Calculations on Cs2Pt3S4 (space group Fmmm) (at 600 K) with r2SCAN+rVV10 yield a 3rd-order/2nd-order force ratio in percent for thermal displacements with classical statistics of 28, a percent 4-phonon contribution to τ⁻¹ of heat-carrying phonons of 21 and a percentage of lattice thermal conductivity from wave-like tunnelling of 7. Calculations on Co1 F6 In1 (space group P-1, no. 2) with r2SCAN+U and HSE06 yield a wavenumber of the most intense infrared band of 516 cm⁻¹, a maximum IR mode intensity of 598 km/mol, a total IR intensity of 2585 km/mol and a largest ω<sub>LO</sub> among the polar modes of 644 cm⁻¹.